ferroelectric orthorhombic ZrO2, Si_i center, in the growth that favours it most, with chemical potentials relative to the elements of -0.07 eV for Si by r²SCAN with HSE06 band edges (remark: a lower state may be missing; not checked against measurements) → ΔEf(q = -1) with the Fermi energy at the VBM 10.67 eV, ΔEf(q = -2) with the Fermi energy at the VBM 15.56 eV
Ga-Zn-O in the amorphous phase (Ga:Zn at. ratio 5:1), Ga atom (bonded to 4 O; 3.22 Å from the defect) at an O vacancy with one H 2.1 Å away (charge -1; as H on metal; the missing O was bonded to 3 Ga; the metals nearest to the vacant site are Ga at 1.5 Å, Ga at 1.6 Å, Ga at 2.1 Å, Ga at 3.2 Å and Zn at 3.3 Å) by r²SCAN (remark: such values missed their lab check; a learned potential made the glass; metals trap two of the electrons; the sign means little, as η is near 1) → ⁷¹Ga C_Q 15.8 MHz, ηQ 0.94
RuSi (No. 221), vacancy-assisted Na migration, on Ru's site, paired with a vacancy of Ru by r²SCAN (remark: this method missed its lab check; an upper bound; sensitive to the numerical settings) → activation energy for diffusion with a frozen-in vacancy concentration 3.56 eV
reaction Ru(acac)2(CO)2* + O* → Ru(acac)(CO)2* + CH3C(O)2CHC(CH3)O* on Ru(10-15) precovered with 5.9 O per nm², 1.69 nm² cell, acac: acetylacetonate by harmonic transition-state theory on rev-vdW-DF2 (remark: this method missed its lab check on clean surfaces' barriers; the layer rearranges into a higher form than its reference, and a lower one may exist; the barrier may be too high, as the path starts above the reactants' lowest state; the saddle has no imaginary mode on a rigid slab; the search may have missed a lower arrangement of the layer; DFT didn't follow the whole path; may be too fast, as any rise to the separated fragments isn't counted) → base-10 logarithm of the per-site forward rate constant in s⁻¹ at 200 °C and unit coverages -11.5, base-10 logarithm of the per-site forward rate constant in s⁻¹ at 300 °C and unit coverages -7.4, base-10 logarithm of the per-site forward rate constant in s⁻¹ at 400 °C and unit coverages -4.6
α-quartz SiO2, nearest-neighbor B_Si–N_O pair, in its lowest form at each charge by DD-r²SCAN (remark: the supercell may bias an open shell's anisotropy; not checked against measurements) → min eig(Pij), elastic dipole tensor, q = +1, EF − E_VBM = 0 (positive for expansion) -21.6 eV, intermediate principal component of the defect elastic dipole in charge state +1, Fermi energy at the valence-band maximum, positive for a defect that expands the host -2.6 eV, largest eigenvalue of the defect force-dipole tensor at charge +1, with the Fermi level at the valence band edge (positive when the defect expands the lattice) 9.1 eV
diamond cubic Si (No. 227), nearest-neighbor Bi_Si–V_Si pair, in its lowest form at each charge by r²SCAN (remark: the spin is unsure) → (1-/0) level relative to the valence band maximum 0.56 eV, pressure derivative of the (0/-1) level position above the valence-band maximum -17 meV/GPa, shift per unit pressure of the (0/-1) trap depth measured from the conduction band edge, EC − ET 0 meV/GPa
gas-phase formation of WO(SiCl3)F3 and HF from WOF4 and SiHCl3 by silylation by r²SCAN-D4//ωB97X-D3(BJ) (remark: not checked against measurements) → enthalpy change of the reaction at 298 K 143.4 kJ mol⁻¹
TiC (No. 225), I_i center, most stable site, I takes a site of C and pushes that atom out, I next to 6 Ti and 13 C, host C displaced off the lattice sites, I taken from HI with release of H2 by r²SCAN (remark: not checked against measurements; the small cell strains the interstitial, raising its energy) → energy of solution ΔE_sol (ZPE not included) 9.83 eV, heat of solution with zero-point correction 9.86 eV